DFT (PBEsol) predicts that the (10-10) surface plane of rhombohedral AlCu (R-3m) (4.8 Å thick film) has a density of states within about 0.2 eV of the Fermi level of 0.377 states/eV per atom.
DFT (r2SCAN) gives the (001) surface plane of body-centered cubic K (7.8 Å thick film) (remark: doubtful) a density of states within about 0.2 eV of the Fermi level of 0.856 states/eV per atom.
PBE+D3 gives the (10-11) surface plane of rhombohedral SnP3 (R-3m) (10.9 Å thick film) a density of states within about 0.2 eV of the Fermi level of 0.217 states/eV per atom.
DFT-LDA gives the (11-20) surface of Ni2Cu (P-3m1) (6.3 Å film) a density of states within about 0.2 eV of the Fermi level of 1.580 states/eV per atom, a spin polarisation near the Fermi level of -72.86 % and a largest spin moment on one atom of 0.701 μB.
DFT (PBEsol) gives the (10-10) surface plane of ω-Ti (14.5 Å thick film) a density of states within about 0.2 eV of the Fermi level of 1.223 states/eV per atom.
r2SCAN+rVV10 predicts that the (010) surface plane of orthorhombic ZrTiN2 (Pmmn) (8.8 Å thick film) has a density of states within about 0.2 eV of the Fermi level of 0.406 states/eV per atom.
DFT (PBEsol) predicts that orthorhombic RhPbBi (Ima2) has a density of states within about 0.2 eV of the Fermi level of 0.579 states/eV per atom.
DFT (PBE) predicts that the (110) surface plane of tetragonal Na2SeO (P4/mmm) (8.2 Å thick film) has a density of states within about 0.2 eV of the Fermi level of 0.865 states/eV per atom.
DFT (PBE) predicts that the (11-20) surface plane of delta-WN (4.3 Å thick film) has a density of states within about 0.2 eV of the Fermi level of 0.656 states/eV per atom.
DFT (PBEsol) gives the (100) surface plane of tetragonal Ni3Fe (I4/mmm) (7.0 Å thick film) a density of states within about 0.2 eV of the Fermi level of 1.155 states/eV per atom, a spin polarisation near the Fermi level of -64.34 % and a largest spin moment on one atom of 2.985 μB.
DFT (PBEsol) gives the (001) surface of C49 HfSi2 (Cmcm) (9.1 Å film) (remark: doubtful) a density of states within about 0.2 eV of the Fermi level of 0.291 states/eV per atom.
DFT (PBE) gives the (11-20) surface plane of rhombohedral SrSi2 (R-3m) (7.8 Å thick film) a density of states within about 0.2 eV of the Fermi level of 0.463 states/eV per atom.
DFT (PBE) predicts that In3Sr (P63/mmc) (remark: doubtful) has a density of states within about 0.2 eV of the Fermi level of 0.474 states/eV per atom.
DFT (PBE) gives the (010) surface plane of orthorhombic Ta2VW3 (Cmmm) (4.5 Å thick film) a density of states within about 0.2 eV of the Fermi level of 1.283 states/eV per atom.
rev-vdW-DF2 gives the (11-20) surface of Re3N (P-6m2) (5.6 Å film) a density of states within about 0.2 eV of the Fermi level of 0.622 states/eV per atom.
DFT (PBE) predicts that the (001) surface of rock-salt TiC (Fm-3m) (8.7 Å film) has a density of states within about 0.2 eV of the Fermi level of 0.163 states/eV per atom.